{"compound": "BeBiLi", "space_group": "P6_3mc, no. 186", "method": "HLE16", "calculated minimum vertical band gap [eV]": 0.826}
{"compound": "Al3CuTi2", "space_group": "P2/m, no. 10", "method": "PBEsol+DMFT", "largest paramagnetic-state d-shell local moment at long times [μ_B]": 0.162, "largest instantaneous d-electron local moment [μ_B]": 1.663, "QP mass enhancement": 1.175}
{"compound": "Mg2Al2S2Se3", "space_group": "P-3m1", "system": "-3% uniaxial strain along [1-100]", "method": "r2SCAN+D3(BJ)", "calculated band gap [eV]": 1.7}
{"compound": "AsGa2In2P2Sb", "space_group": "Pm, no. 6", "method": "r2SCAN", "mean separation ⟨d⟩ between antimony and its 4 closest neighbors [angstrom]": 2.696, "mean separation ⟨d⟩ between phosphorus and its 4 closest neighbors [angstrom]": 2.471}
{"compound": "Cu2TiZr3", "space_group": "P4mm, no. 99", "method": "AM05", "density of states within about 0.4 eV of the Fermi energy [states/eV per atom]": 0.812}
{"compound": "Ag2F6Sn", "space_group": "P-31m, no. 162", "method": "PBEsol", "mean atomic volume [Å3/atom]": 15}
{"compound": "MgTaSb", "space_group": "P4/nmm", "method": "PBEsol", "bulk resistivity × MFP, c direction [10⁻¹⁶ Ω m²]": 32.99}
{"compound": "PtRhTiZn", "space_group": "I-4m2, no. 119", "system": "constrained to the TiPtNiZn lattice", "method": "r2SCAN", "average nearest-neighbor distance ⟨d_NN⟩ [angstrom]": 2.652, "⟨d⟩ from the Rh site to its 12 NNs [angstrom]": 2.675}
{"compound": "Na2LuScSeS3", "space_group": "Pm", "method": "r2SCAN", "⟨d⟩ from the Lu site to its 6 NNs [angstrom]": 2.697}
{"compound": "Al2CuW", "space_group": "P4/mmm, no. 123", "method": "PBEsol", "Debye temperature (elastic) [K]": 354.7}
{"compound": "B4PtV3", "space_group": "Pmmm, no. 47", "method": "PET-OMat-S (machine-learned potential)", "lowest Γ-point phonon frequency excluding acoustic modes (imaginary reported as negative) [1/cm]": 116.1}
{"compound": "Cu2Sn2Sr", "space_group": "C2/m, no. 12", "method": "SG4", "density of states within about 0.2 eV of the Fermi energy [states/eV per atom]": 0.394}